Computed values

AlAs8In7 [F-43m, no. 216] by r2SCAN+rVV10 -> enthalpy of formation -0.38 eV per atom
F2Fe2OSe2Sr2 [I4/mmm, no. 139] by r2SCAN meta-GGA -> enthalpy of formation -2.33 eV per atom
Pd3Pt2Sb [Cmmm, no. 65] by r2SCAN meta-GGA -> enthalpy of formation -0.26 eV per atom
RhSnTb [P-62m, no. 189] by r2SCAN meta-GGA -> enthalpy of formation -0.97 eV per atom
high-pressure clinoenstatite (magnesium metasilicate) by r2SCAN+U -> enthalpy of formation -3.15 eV per atom; vs experiment: MgSiO3 (enstatite (α1), Pbca): formation enthalpy -1550 kJ/mol (298 K)
NbO4Tl3 [Imm2, no. 44] by r2SCAN meta-GGA -> enthalpy of formation -1.72 eV per atom
In2Mg2S5 [P3m1, no. 156] by r2SCAN+rVV10 -> enthalpy of formation -1.09 eV per atom
aluminium iodate [P63, no. 173] by r2SCAN meta-GGA -> enthalpy of formation -0.86 eV per atom
MgZnTeSe [R3m] by HSE06+D3 -> enthalpy of formation -0.94 eV per atom
B7Fe2 [Pbam, no. 55] by r2SCAN meta-GGA -> enthalpy of formation -0.10 eV per atom
CoIrTa [P63/mmc, no. 194] by r2SCAN meta-GGA -> enthalpy of formation -0.43 eV per atom
Ge2Pt7Sc [I4/mmm, no. 139] by r2SCAN meta-GGA -> enthalpy of formation -0.73 eV per atom
CuInMgTe3 [C2221, no. 20] by r2SCAN+rVV10 -> enthalpy of formation -0.55 eV per atom
O3ScV [Ibca, no. 73] by r2SCAN meta-GGA -> enthalpy of formation -3.23 eV per atom
N32SiZr31 [Pm-3m, no. 221] by r2SCAN meta-GGA -> enthalpy of formation -1.85 eV per atom
Bi2S5Te [P21/m, no. 11] by r2SCAN+rVV10 -> enthalpy of formation -0.22 eV per atom
Fe2Co2Al [I4/mmm] by r2SCAN meta-GGA -> enthalpy of formation -0.30 eV per atom
stannite Cu2HgSnTe4 by r2SCAN+rVV10 -> enthalpy of formation -0.16 eV per atom
C3Hf4Sn [P63/mmc, no. 194] by r2SCAN+rVV10 -> enthalpy of formation -1.02 eV per atom
PbBrF [P4/nmm] by HSE06+D3 -> enthalpy of formation -1.74 eV per atom
AlGa7P8 [F-43m, no. 216] by r2SCAN+rVV10 -> enthalpy of formation -0.53 eV per atom
Sc6Se5Si [C2/m, no. 12] by r2SCAN meta-GGA -> enthalpy of formation -1.70 eV per atom
CaF4Pd [I4/mcm, no. 140] by r2SCAN+rVV10 -> enthalpy of formation -2.85 eV per atom
ZnGaPS [Pmn21] by r2SCAN meta-GGA -> enthalpy of formation -0.73 eV per atom